{"compound": "MnFe", "space_group": "P4/mmm", "system": "+0.8% uniaxial strain along [001]", "method": "MEAM (force field)", "lowest q = 0 optical phonon frequency ν_opt (minus sign if imaginary) [cm^-1]": 133.9}
{"compound": "antifluorite Li2S", "system": "-2% biaxial strain in the (001) plane", "method": "AM05", "lowest q = 0 optical phonon frequency ν_opt (minus sign if imaginary) [cm^-1]": 340.9, "orientationally averaged electronic relative permittivity εr,∞": 3.898, "directionally averaged long-wavelength refractive index": 1.974, "extraordinary minus ordinary refractive index": 0.006}
{"compound": "B2 AlRu", "space_group": "Pm-3m", "system": "-3% uniaxial strain along [111]", "method": "DFT-r2SCAN", "lowest q = 0 optical phonon frequency ν_opt (minus sign if imaginary) [cm^-1]": 316.0}
{"compound": "RuPt", "space_group": "P4/mmm", "system": "-0.8% biaxial strain in the (001) plane", "method": "WC", "lowest q = 0 optical phonon frequency ν_opt (minus sign if imaginary) [cm^-1]": 159.1}